a-In–Ga–Zn–O with cation ratio In:Ga:Zn = 4:1:1, H atom (neighbours Ga at 1.60 Å (which has 3 O), Zn at 1.84 Å (4 O); nearest O at 2.45 and 2.48 Å) at interstitial H (charge -1; as H on metal; nearest metals Ga at 1.6 Å, Zn at 1.8 Å, In at 2.5 Å, Zn at 2.7 Å and Ga at 3.1 Å) by r²SCAN (remark: such values missed their lab check, which had only other elements; a learned potential made the glass; usually not the lowest form at this charge; includes a lasting rearrangement of the glass) -> ²H C_Q 0.079 MHz, electric field gradient asymmetry parameter 0.23
gallium zinc oxide (amorphous, 1 Ga per 2 Zn), H atom (neighbours Ga at 1.68 Å (which has 3 O), Zn at 1.94 Å (3 O); nearest O at 2.84 and 2.88 Å) at an O vacancy holding one H (charge +1; as H on metal; the missing O was bonded to 1 Ga and 2 Zn; nearest metals Ga at 1.8 Å, Zn at 1.9 Å, Zn at 2.4 Å, Zn at 3.3 Å and Zn at 3.4 Å) by HSE06 on r²SCAN geometries (remark: such values missed their lab check, which had only other elements; a learned potential made the glass) -> ²H C_Q 0.071 MHz, electric field gradient asymmetry parameter 0.04
a-In–Ga–Zn–O with cation ratio In:Ga:Zn = 5:1:6, H atom (neighbours Zn at 1.60 Å (which has 3 O), In at 1.96 Å (4 O); nearest O at 2.53 and 2.81 Å) at an O vacancy holding one H (charge -1; as H on metal; the missing O was bonded to 3 In and 1 Zn; nearest metals Zn at 1.7 Å, In at 1.9 Å, In at 2.7 Å, Zn at 3.1 Å and In at 3.2 Å) by HSE06 on r²SCAN geometries (remark: such values missed their lab check, which had only other elements; a learned potential made the glass; metals trap two of the electrons, and in HSE06 such forms are almost never as stable as charge +1) -> ²H C_Q 0.083 MHz, electric field gradient asymmetry parameter 0.07
gallium zinc oxide (amorphous, 5 Ga per 1 Zn), H atom (neighbours Ga at 1.62 Å (which has 4 O); nearest O at 2.49 and 2.56 Å) at an O vacancy holding two H (charge 0; as two H on metals; the missing O was bonded to 3 Ga; nearest metals Ga at 1.7 Å, Ga at 1.9 Å, Ga at 2.0 Å, Ga at 3.2 Å and Zn at 3.2 Å) by r²SCAN (remark: such values missed their lab check, which had only other elements; a learned potential made the glass; includes a lasting rearrangement of the glass) -> ²H C_Q 0.058 MHz, electric field gradient asymmetry parameter 0.24
amorphous In-Ga-Zn oxide (In:Ga:Zn = 1:4:1), H atom (neighbours Ga at 1.66 Å (which has 5 O), Zn at 1.86 Å (5 O); nearest O at 2.46 and 2.52 Å) at an O vacancy holding two H (charge 0; as two H on metals; the missing O was bonded to 3 Ga and 1 Zn; nearest metals Ga at 1.7 Å, Ga at 2.0 Å, Ga at 2.4 Å, Zn at 2.7 Å and Ga at 3.5 Å) by LAK on r²SCAN geometries (remark: such values missed their lab check, which had only other elements; a learned potential made the glass) -> ²H C_Q 0.046 MHz, electric field gradient asymmetry parameter 0.70
Ga₂O₃ in the amorphous state, H atom (of a hydroxyl; nearest O at 0.978 and 1.98 Å; its O has Ga at 1.83 Å (which has 4 O), Ga at 2.03 Å (6 O)) at interstitial H (charge -1; as a hydroxyl; nearest metals Ga at 2.3 Å, Ga at 2.5 Å, Ga at 2.7 Å, Ga at 2.8 Å and Ga at 3.0 Å) by LAK on r²SCAN geometries (remark: such values missed their lab check, which had only other elements; a learned potential made the glass; metals trap two of the electrons; includes a lasting rearrangement of the glass) -> ²H C_Q 0.249 MHz, electric field gradient asymmetry parameter 0.13
indium zinc oxide (amorphous, 1 In per 5 Zn), H atom (neighbours Zn at 1.66 Å (which has 3 O), Zn at 1.68 Å (3 O); nearest O at 2.56 and 2.59 Å) at interstitial H (charge -1; as H on metal; nearest metals Zn at 1.7 Å, Zn at 1.7 Å, Zn at 2.6 Å, In at 2.6 Å and In at 3.3 Å) by LAK on r²SCAN geometries (remark: such values missed their lab check, which had only other elements; a learned potential made the glass; usually not the lowest form at this charge) -> ²H C_Q -0.046 MHz, electric field gradient asymmetry parameter 0.53
a-In–Ga–Zn–O with cation ratio In:Ga:Zn = 1:3:2, H atom (neighbours Zn at 1.68 Å (which has 3 O), Zn at 1.72 Å (4 O); nearest O at 2.40 and 2.58 Å) at interstitial H (charge -1; as H on metal; nearest metals Zn at 1.7 Å, Zn at 1.7 Å, Ga at 2.6 Å, Ga at 3.0 Å and Zn at 3.6 Å) by LAK on r²SCAN geometries (remark: such values missed their lab check, which had only other elements; a learned potential made the glass; usually not the lowest form at this charge) -> ²H C_Q 0.061 MHz, electric field gradient asymmetry parameter 0.18
amorphous In-Ga-Zn oxide (In:Ga:Zn = 2:3:1), H atom (of a hydroxyl; nearest O at 1.005 and 1.63 Å; its O has In at 2.19 Å (which has 6 O), In at 2.20 Å (6 O), In at 2.32 Å (5 O)) at interstitial H (charge +1; as a hydroxyl; nearest metals Ga at 2.6 Å, Zn at 2.6 Å, In at 2.7 Å, In at 2.7 Å and In at 2.7 Å) by r²SCAN (remark: such values missed their lab check, which had only other elements; a learned potential made the glass; the structure isn't a minimum in HSE06; includes a lasting rearrangement of the glass) -> ²H C_Q 0.180 MHz, electric field gradient asymmetry parameter 0.05
indium zinc oxide (amorphous, 1 In per 2 Zn), H atom (neighbours In at 1.87 Å (which has 4 O), Zn at 1.91 Å (4 O); nearest O at 2.62 and 2.74 Å) at an O vacancy holding two H (charge +2; as one H on metal and a hydroxyl; the missing O was bonded to 2 In and 2 Zn; nearest metals In at 2.1 Å, Zn at 2.1 Å, Zn at 2.4 Å, In at 2.8 Å and Zn at 3.0 Å) by HSE06 on r²SCAN geometries (remark: such values missed their lab check, which had only other elements; a learned potential made the glass) -> ²H C_Q 0.049 MHz, electric field gradient asymmetry parameter 0.13
indium gallium oxide (amorphous, 1 In per 1 Ga), H atom (neighbours Ga at 1.65 Å (which has 4 O), In at 1.94 Å (5 O); nearest O at 2.35 and 2.48 Å; H at 2.05 Å) at an O vacancy holding two H (charge 0; as two H on metals; the missing O was bonded to 2 In and 2 Ga; nearest metals Ga at 2.2 Å, Ga at 2.2 Å, In at 2.3 Å, In at 2.8 Å and In at 3.4 Å) by r²SCAN (remark: such values missed their lab check, which had only other elements; a learned potential made the glass) -> ²H C_Q 0.050 MHz, electric field gradient asymmetry parameter 0.85
a-In–Ga–Zn–O with cation ratio In:Ga:Zn = 5:1:3, H atom (of a hydroxyl; nearest O at 1.042 and 1.46 Å; its O has In at 2.12 Å (which has 5 O), In at 2.25 Å (6 O), In at 2.44 Å (6 O)) at interstitial H (charge +1; as a hydroxyl; nearest metals In at 2.6 Å, In at 2.6 Å, In at 2.7 Å, In at 2.7 Å and In at 2.8 Å) by LAK on r²SCAN geometries (remark: such values missed their lab check, which had only other elements; a learned potential made the glass) -> ²H C_Q 0.106 MHz, electric field gradient asymmetry parameter 0.12
a-In–Ga–Zn–O with cation ratio In:Ga:Zn = 10:1:1, H atom (neighbours In at 1.85 Å (which has 4 O), Zn at 1.87 Å (4 O), In at 2.34 Å (3 O); nearest O at 2.42 and 2.47 Å) at an O vacancy with one H 3.6 Å away (charge -1; as H on metal; the missing O was bonded to 3 In and 1 Zn; the metals nearest to the vacant site are In at 1.7 Å, In at 2.0 Å, In at 2.3 Å, In at 3.5 Å and In at 3.9 Å) by r²SCAN (remark: such values missed their lab check, which had only other elements; a learned potential made the glass; it may ionize in a larger cell; metals trap two of the electrons, and in HSE06 such forms are almost never as stable as charge +1) -> ²H C_Q -0.036 MHz, electric field gradient asymmetry parameter 0.87
indium zinc oxide (amorphous, 2 In per 1 Zn), H atom (of a hydroxyl; nearest O at 0.983 and 1.65 Å; its O has Zn at 2.05 Å (which has 4 O), In at 2.13 Å (6 O), In at 2.26 Å (5 O)) at interstitial H (charge -1; as a hydroxyl; nearest metals In at 2.4 Å, In at 2.5 Å, Zn at 2.6 Å, In at 2.7 Å and In at 2.8 Å) by LAK on r²SCAN geometries (remark: such values missed their lab check, which had only other elements; a learned potential made the glass; it may ionize in a larger cell; metals trap two of the electrons, and in HSE06 such forms are almost never as stable as charge +1; includes a lasting rearrangement of the glass) -> ²H C_Q 0.222 MHz, electric field gradient asymmetry parameter 0.11
gallium zinc oxide (amorphous, 1 Ga per 5 Zn), H atom (of a hydroxyl; nearest O at 0.991 and 1.77 Å; its O has Zn at 1.92 Å (which has 4 O), Zn at 1.95 Å (4 O)) at interstitial H (charge +1; as a hydroxyl; nearest metals Zn at 2.5 Å, Zn at 2.5 Å, Zn at 2.6 Å, Zn at 2.8 Å and Zn at 2.9 Å) by LAK on r²SCAN geometries (remark: such values missed their lab check, which had only other elements; a learned potential made the glass; includes a lasting rearrangement of the glass) -> ²H C_Q 0.214 MHz, electric field gradient asymmetry parameter 0.06
amorphous InGaZnO4 of low density (5.53 g/cm³), H atom (neighbours Zn at 1.55 Å (which has 2 O), Zn at 1.81 Å (4 O); nearest O at 2.56 and 2.56 Å) at an O vacancy holding two H (charge 0; as two H on metals; the missing O was bonded to 3 In and 1 Ga; nearest metals Ga at 1.9 Å, In at 2.3 Å, In at 2.4 Å, In at 2.8 Å and Zn at 3.3 Å) by LAK on r²SCAN geometries (remark: such values missed their lab check, which had only other elements; a learned potential made the glass; includes a lasting rearrangement of the glass) -> ²H C_Q 0.078 MHz, electric field gradient asymmetry parameter 0.27
gallium zinc oxide (amorphous, 1 Ga per 1 Zn), H atom (neighbours Zn at 1.58 Å (which has 3 O), Zn at 1.89 Å (4 O); nearest O at 2.61 and 2.74 Å) at an O vacancy with one H 2.2 Å away (charge -1; as H on metal; the missing O was bonded to 1 Ga and 3 Zn; the metals nearest to the vacant site are Zn at 1.5 Å, Zn at 1.9 Å, Zn at 2.1 Å, Ga at 2.3 Å and Ga at 3.4 Å) by HSE06 on r²SCAN geometries (remark: such values missed their lab check, which had only other elements; a learned potential made the glass; the structure isn't a minimum in HSE06; metals trap two of the electrons) -> ²H C_Q 0.063 MHz, electric field gradient asymmetry parameter 0.34
a-In–Ga–Zn–O with cation ratio In:Ga:Zn = 3:2:1, H atom (of a hydroxyl; nearest O at 0.968 and 2.44 Å; its O has Ga at 1.92 Å (which has 5 O), In at 2.21 Å (6 O)) at interstitial H (charge -1; as a hydroxyl; nearest metals Ga at 2.4 Å, In at 2.8 Å, Zn at 2.9 Å, Zn at 3.0 Å and Ga at 3.6 Å) by LAK on r²SCAN geometries (remark: such values missed their lab check, which had only other elements; a learned potential made the glass; it may ionize in a larger cell; metals trap two of the electrons, and in HSE06 such forms are almost never as stable as charge +1; includes a lasting rearrangement of the glass) -> ²H C_Q 0.291 MHz, electric field gradient asymmetry parameter 0.07
indium zinc oxide (amorphous, 1 In per 3 Zn), H atom (neighbours Zn at 1.64 Å (which has 3 O), Zn at 1.68 Å (3 O); nearest O at 2.48 and 2.58 Å) at interstitial H (charge -1; as H on metal; nearest metals Zn at 1.6 Å, Zn at 1.7 Å, Zn at 2.7 Å, In at 2.9 Å and Zn at 3.2 Å) by HSE06 on r²SCAN geometries (remark: such values missed their lab check, which had only other elements; a learned potential made the glass; usually not the lowest form at this charge; includes a lasting rearrangement of the glass) -> ²H C_Q 0.055 MHz, electric field gradient asymmetry parameter 0.70
indium gallium oxide (amorphous, 2 In per 1 Ga), H atom (neighbours Ga at 1.74 Å (which has 5 O), In at 1.90 Å (4 O); nearest O at 2.63 and 2.66 Å) at an O vacancy holding one H (charge -1; as H on metal; the missing O was bonded to 2 In and 1 Ga; nearest metals Ga at 1.8 Å, In at 2.0 Å, In at 2.4 Å, In at 3.4 Å and In at 3.5 Å) by r²SCAN (remark: such values missed their lab check, which had only other elements; a learned potential made the glass; it may ionize in a larger cell; metals trap two of the electrons, and in HSE06 such forms are almost never as stable as charge +1; includes a lasting rearrangement of the glass) -> ²H C_Q 0.057 MHz, electric field gradient asymmetry parameter 0.20
indium gallium oxide (amorphous, 1 In per 5 Ga), H atom (neighbours Ga at 1.69 Å (which has 2 O), In at 1.92 Å (4 O); nearest O at 2.55 and 2.61 Å) at an O vacancy with one H 2.8 Å away (charge -1; as H on metal; the missing O was bonded to 3 Ga; the metals nearest to the vacant site are Ga at 1.5 Å, Ga at 1.7 Å, Ga at 2.2 Å, Ga at 3.2 Å and Ga at 3.3 Å) by HSE06 on r²SCAN geometries (remark: such values missed their lab check, which had only other elements; a learned potential made the glass; metals trap two of the electrons, and in HSE06 such forms are almost never as stable as charge +1) -> ²H C_Q 0.067 MHz, electric field gradient asymmetry parameter 0.34
amorphous In-Ga-Zn oxide (In:Ga:Zn = 1:3:6), H atom (neighbours Ga at 1.60 Å (which has 4 O), Zn at 1.84 Å (4 O); nearest O at 2.32 and 2.49 Å) at an O vacancy with one H 3.7 Å away (charge -1; as H on metal; the missing O was bonded to 1 Ga and 3 Zn; the metals nearest to the vacant site are Ga at 1.3 Å, Ga at 1.7 Å, Zn at 2.3 Å, Zn at 3.3 Å and Zn at 3.4 Å) by HSE06 on r²SCAN geometries (remark: such values missed their lab check, which had only other elements; a learned potential made the glass; metals trap two of the electrons, and in HSE06 such forms are almost never as stable as charge +1) -> ²H C_Q 0.059 MHz, electric field gradient asymmetry parameter 0.58
indium zinc oxide (amorphous, 5 In per 1 Zn), H atom (neighbours In at 1.80 Å (which has 5 O), In at 2.00 Å (5 O); nearest O at 2.44 and 2.53 Å) at an O vacancy holding two H (charge 0; as two H on metals; the missing O was bonded to 3 In; nearest metals In at 2.0 Å, In at 2.3 Å, In at 2.5 Å, Zn at 2.9 Å and In at 3.4 Å) by LAK on r²SCAN geometries (remark: such values missed their lab check, which had only other elements; a learned potential made the glass) -> ²H C_Q 0.074 MHz, electric field gradient asymmetry parameter 0.09
indium zinc oxide (amorphous, 1 In per 1 Zn), H atom (of a hydroxyl; nearest O at 1.009 and 1.64 Å; its O has In at 2.11 Å (which has 5 O), In at 2.28 Å (5 O), In at 2.36 Å (5 O)) at an O vacancy holding two H (charge +2; as one H on metal and a hydroxyl; the missing O was bonded to 3 In; nearest metals In at 1.9 Å, In at 2.3 Å, In at 2.7 Å, Zn at 3.3 Å and Zn at 3.4 Å) by LAK on r²SCAN geometries (remark: such values missed their lab check, which had only other elements; a learned potential made the glass; includes a lasting rearrangement of the glass) -> ²H C_Q 0.176 MHz, electric field gradient asymmetry parameter 0.12
a-In–Ga–Zn–O with cation ratio In:Ga:Zn = 1:1:4, H atom (neighbours Zn at 1.60 Å (which has 2 O), Zn at 1.71 Å (4 O); nearest O at 2.57 and 2.73 Å) at an O vacancy with one H 3.0 Å away (charge -1; as H on metal; the missing O was bonded to 1 In and 2 Zn; the metals nearest to the vacant site are In at 1.5 Å, Zn at 1.7 Å, Zn at 2.6 Å, Ga at 3.1 Å and Zn at 3.1 Å) by r²SCAN (remark: such values missed their lab check, which had only other elements; a learned potential made the glass; metals trap two of the electrons, and in HSE06 such forms are almost never as stable as charge +1) -> ²H C_Q 0.075 MHz, electric field gradient asymmetry parameter 0.30
gallium zinc oxide (amorphous, 2 Ga per 1 Zn), H atom (neighbours Ga at 1.59 Å (which has 4 O); nearest O at 2.40 and 2.53 Å) at interstitial H (charge -1; as H on metal; nearest metals Ga at 1.6 Å, Ga at 2.5 Å, Zn at 2.6 Å, Ga at 2.9 Å and Ga at 3.1 Å) by r²SCAN (remark: such values missed their lab check, which had only other elements; a learned potential made the glass; usually not the lowest form at this charge) -> ²H C_Q 0.064 MHz, electric field gradient asymmetry parameter 0.08
a-In–Ga–Zn–O with cation ratio In:Ga:Zn = 3:1:2, H atom (neighbours In at 1.96 Å (which has 5 O), In at 2.25 Å (5 O), In at 2.37 Å (5 O); nearest O at 2.64 and 2.67 Å) at an O vacancy holding two H (charge +2; as one H on metal and a hydroxyl; the missing O was bonded to 4 In; nearest metals In at 2.1 Å, In at 2.3 Å, In at 2.3 Å, In at 2.6 Å and Ga at 3.5 Å) by r²SCAN (remark: such values missed their lab check, which had only other elements; a learned potential made the glass) -> ²H C_Q 0.028 MHz, electric field gradient asymmetry parameter 0.25
indium gallium oxide (amorphous, 1 In per 2 Ga), H atom (of a hydroxyl; nearest O at 0.974 and 1.96 Å; its O has Ga at 1.83 Å (which has 4 O), In at 2.19 Å (6 O)) at interstitial H (charge -1; as a hydroxyl; nearest metals Ga at 2.5 Å, In at 2.7 Å, Ga at 2.8 Å, Ga at 3.0 Å and In at 3.1 Å) by HSE06 on r²SCAN geometries (remark: such values missed their lab check, which had only other elements; a learned potential made the glass; metals trap two of the electrons, and in HSE06 such forms are almost never as stable as charge +1) -> ²H C_Q 0.263 MHz, electric field gradient asymmetry parameter 0.09
a-In–Ga–Zn–O with cation ratio In:Ga:Zn = 1:1:2, H atom (neighbours Zn at 1.61 Å (which has 3 O), Zn at 1.68 Å (3 O), In at 2.44 Å (4 O); nearest O at 2.87 and 2.92 Å) at an O vacancy holding two H (charge 0; as two H on metals; the missing O was bonded to 1 In, 1 Ga and 2 Zn; nearest metals In at 2.1 Å, Zn at 2.1 Å, Zn at 2.1 Å, Ga at 2.5 Å and Zn at 3.4 Å) by LAK on r²SCAN geometries (remark: such values missed their lab check, which had only other elements; a learned potential made the glass; the sign means little, as η is near 1) -> ²H C_Q 0.057 MHz, electric field gradient asymmetry parameter 0.91
a-In–Ga–Zn–O with cation ratio In:Ga:Zn = 2:1:3, H atom (of a hydroxyl; nearest O at 0.971 and 2.03 Å; its O has Zn at 2.01 Å (which has 5 O), Zn at 2.01 Å (4 O), Zn at 2.02 Å (4 O)) at interstitial H (charge +1; as a hydroxyl; nearest metals Zn at 2.2 Å, Zn at 2.4 Å, Zn at 2.4 Å, Zn at 2.5 Å and Zn at 3.2 Å) by r²SCAN (remark: such values missed their lab check, which had only other elements; a learned potential made the glass; includes a lasting rearrangement of the glass) -> ²H C_Q 0.280 MHz, electric field gradient asymmetry parameter 0.02
In₂O₃ in the amorphous state, H atom (of a hydroxyl; nearest O at 0.985 and 1.82 Å; its O has In at 2.27 Å (which has 5 O), In at 2.30 Å (4 O), In at 2.31 Å (5 O)) at an O vacancy holding two H (charge +2; as one H on metal and a hydroxyl; the missing O was bonded to 3 In; nearest metals In at 2.2 Å, In at 2.3 Å, In at 2.4 Å, In at 3.2 Å and In at 3.2 Å) by LAK on r²SCAN geometries (remark: such values missed their lab check, which had only other elements; a learned potential made the glass) -> ²H C_Q 0.230 MHz, electric field gradient asymmetry parameter 0.07
a-In–Ga–Zn–O with cation ratio In:Ga:Zn = 1:2:1, H atom (neighbours Zn at 1.66 Å (which has 3 O), In at 1.87 Å (5 O); nearest O at 2.69 and 2.70 Å) at an O vacancy holding one H (charge +1; as H on metal; the missing O was bonded to 1 In and 2 Zn; nearest metals Zn at 1.9 Å, In at 1.9 Å, Zn at 1.9 Å, Ga at 3.5 Å and Ga at 3.7 Å) by HSE06 on r²SCAN geometries (remark: such values missed their lab check, which had only other elements; a learned potential made the glass; includes a lasting rearrangement of the glass) -> ²H C_Q 0.077 MHz, electric field gradient asymmetry parameter 0.09